ordered Ga₀.₂Al₀.₈As₀.₂Sb₀.₈ (Imm2) by HSEsol → theoretical band gap 1.23 eV
Ta2Ru3 (I4/mmm), neutral Ru vacancy (next to 6 Ru and 8 Ta), 25-atom cell, Ru-rich by PET-MAD-S 1.6 (machine-learned potential) → formation energy 2.32 eV
BaIrRh₂In₄ (R3̄m), (101̄0) facet, film thickness 5.2 Å by DFT (PBEsol) → surface energy 1.06 J/m2
BaZnAlSi₂ (I4̄m2), (100) facet, film thickness 6.7 Å by DFT (r2SCAN) → surface energy 0.72 J/m2